Calculated properties

- cubic SrF2 in Fm-3m: PBEsol static dielectric constant 7 [lab value: static permittivity 6.45 (single crystal, 300 K, at 8.5 GHz)]